Relaxed structures from a DFT study of the aqueous cleavage of the In-N bond of [In(OH)3-NH2]⁻ (a cluster model of InN in an alkali) by HF2⁻; 3 further explicit waters

They can include metastable forms and fragments. Learned potentials proposed many of the starting structures.

An intermediate (2 F, 12 H, 1 In, 1 N and 6 O atoms, charge -2, singlet), relaxed in B3LYP-D4 in a continuum of water:
22
pbc="F F F"
O -1.128 2.045 -0.573
In 0.682 0.898 -0.784
O 2.026 2.444 -0.177
O 1.054 -2.76 0.671
N -0.777 -0.793 -1.374
F 0.984 1.359 -2.836
F -1.282 -1.531 1.389
O 2.129 -0.699 -0.735
O -2.92 0.581 0.843
O 0.357 0.403 1.556
H -0.918 2.878 -0.127
H 1.979 2.534 0.785
H 1.478 -2.008 0.172
H -0.33 -1.516 -1.94
H -1.117 -1.233 -0.507
H -1.586 -0.449 -1.893
H 0.192 -2.393 0.969
H 2.949 -0.364 -0.345
H -2.399 -0.219 1.082
H -2.272 1.147 0.338
H -0.29 -0.373 1.578
H 1.188 0.049 1.906

An intermediate (2 F, 12 H, 1 In, 1 N and 6 O atoms, charge -2, singlet), relaxed in B3LYP-D4 in a continuum of water:
22
pbc="F F F"
O -0.989 1.714 0.157
In -0.598 0.263 -1.312
O 0.508 -1.523 -1.228
O -0.528 0.806 2.67
N -2.327 -0.938 -0.368
F 1.924 -0.07 2.317
F 1.192 1.32 -1.858
O 2.859 1.303 0.276
O 0.982 -2.312 1.324
O -1.641 0.553 -3.1
H -0.734 1.147 1.76
H 1.386 -1.36 -1.602
H 0.405 0.476 2.585
H -3.186 -0.388 -0.292
H -2.553 -1.781 -0.902
H 2.458 0.773 1.015
H 2.221 1.277 -0.472
H -2.079 -1.24 0.578
H 1.355 -1.485 1.729
H 0.798 -2.049 0.384
H -1.097 1.073 -3.71
H -0.357 2.44 0.051

The reactants' complex (2 F, 12 H, 1 In, 1 N and 6 O atoms, charge -2, singlet), relaxed in B3LYP-D4 in a continuum of water:
22
pbc="F F F"
O -0.758 0.015 2.335
In -0.343 -0.906 0.179
O -2.399 -1.425 0.05
O -0.915 1.262 -0.434
N 1.735 -0.03 0.528
F 1.322 2.382 -0.908
F -1.861 2.175 1.766
O 0.267 -2.697 1.162
O 0.24 -1.342 -1.843
O 1.678 0.68 -2.907
H -0.457 -3.338 1.128
H -2.872 -0.712 -0.403
H -1.32 1.707 0.371
H 1.781 0.904 0.084
H 1.955 0.074 1.52
H -1.374 -0.559 2.815
H 2.467 -0.612 0.113
H -1.248 0.902 2.197
H 1.139 -0.082 -2.556
H -0.553 -1.54 -2.361
H -0.068 1.772 -0.636
H 1.584 1.369 -2.201
